Calculated properties

1. Pd4S [P-421c]: r2SCAN meta-GGA calculated electronic band gap 0.00 eV
2. RbTaF6 [Fm-3m]: WC calculated electronic band gap 6.59 eV
3. CdHg2Te3 [I-4m2]: HSE06 hybrid DFT calculated electronic band gap 0.37 eV
4. ordered Ge0.125Si0.875 [R3], keeping the SnSi7 lattice: HSE06 hybrid DFT (remark: doubtful) calculated electronic band gap 0.24 eV